{"formula": "WHfS4", "sg": "P-6m2", "xc": "PBE+D3(BJ)", "ρ [g/cc]": 7.066, "average nearest-neighbor distance [angstrom]": 2.475, "cell parameter a [angstrom]": 3.320, "length of lattice vector c [angstrom]": 12.07, "mean distance between the hafnium site and the 6 closest atoms [angstrom]": 2.506}
{"formula": "CaFe4Ta", "sg": "F-43m", "case": "+2% (001) biaxial strain", "xc": "PBEsol", "ρ [g/cc]": 8.885, "average nearest-neighbor distance [angstrom]": 2.546, "shortest Fe–X distance (X in the first shell) [angstrom]": 2.412, "maximum first-shell Fe–neighbour separation r_max [angstrom]": 2.489, "lattice strain Δd/d0 of the (001) planes [%]": -2.225}
{"formula": "InN", "sg": "P63/mmc", "xc": "PBEsol", "ρ [g/cc]": 8.268, "average nearest-neighbor distance [angstrom]": 2.349, "cell parameter a [angstrom]": 3.255, "length of lattice vector c [angstrom]": 5.641, "min. NN distance for In [angstrom]": 2.349, "experiment": "InN (wurtzite, P63mc): density = 6810 kg/m³ (300 K)"}
{"formula": "KLaPbNbO6", "sg": "F-43m", "case": "at 2.5 GPa", "xc": "PBEsol", "remark": "doubtful", "ρ [g/cc]": 6.590}
{"formula": "AlGaHf4", "sg": "P4/nbm", "xc": "PBE", "ρ [g/cc]": 11.09, "average nearest-neighbor distance [angstrom]": 2.807, "cell parameter a [angstrom]": 6.781, "length of lattice vector c [angstrom]": 5.280}
{"formula": "MnSe2Zn", "sg": "P-6m2", "xc": "PBEsol", "ρ [g/cc]": 5.119, "average nearest-neighbor distance [angstrom]": 2.495, "cell parameter a [angstrom]": 4.321, "length of lattice vector c [angstrom]": 5.581, "mean distance between the selenium site and the 5 closest atoms [angstrom]": 2.613, "experiment": "Zn0.5Mn0.5Se (alloy, wurtzite, P63mc): density = 4.7869 g/cm³ (X-ray density, X-ray diffraction)"}
{"formula": "Sn3Se4Te2", "sg": "P-3m1", "xc": "rev-vdW-DF2", "ρ [g/cc]": 6.125, "average nearest-neighbor distance [angstrom]": 2.814, "cell parameter a [angstrom]": 3.936, "length of lattice vector c [angstrom]": 18.74, "mean distance between the tin site and the 6 closest atoms [angstrom]": 2.836}
{"formula": "Ag2I3Tl", "sg": "Cmcm", "xc": "PBEsol", "ρ [g/cc]": 6.361, "average nearest-neighbor distance [angstrom]": 2.927, "cell parameter a [angstrom]": 10.51, "b-axis lattice constant [angstrom]": 14.16, "length of lattice vector c [angstrom]": 5.616, "mean distance between the thallium site and the 8 closest atoms [angstrom]": 3.641}